When Ir7V [Fm-3m] is calculated with optB86b-vdW, the electronic density of states near the Fermi level (within about 0.4 eV) is 0.814 states/eV per atom.
When Sn2NbSe2S4 [C2/m] is calculated with HSE06+D3(BJ), the electronic density of states near the Fermi level (within about 0.4 eV) is 0.175 states/eV per atom and the alloy formation enthalpy from the C2/m parent compounds NbSn2S6 and NbSn2Se6 is 11.90 meV atom⁻¹.
When Ta2GaC MAX phase [P63/mmc] is calculated with r²SCAN+D3(BJ), the electronic density of states near the Fermi level (within about 0.4 eV) is 0.331 states/eV per atom.
When Mo3S3I [R-3] is calculated with r²SCAN+SOC, the electronic density of states near the Fermi level (within about 0.4 eV) is 0.565 states/eV per atom.